Calculated properties

When H diffusion along the coincident-site Ir(111)/SiO₂(0001) heterointerface (O-terminated α-quartz SiO₂) (surface cell ratio 13:4, misorientation 13.9°, ε1 = -0.4% and ε2 = -0.4% in SiO₂) is calculated with RPBE (remark: the same calculation in r2SCAN missed its lab check; an idealized interface), the activation energy for migration of interstitial H along [1̄01] is 0.60 eV and the activation energy for migration of interstitial H along [12̄1] is 0.60 eV.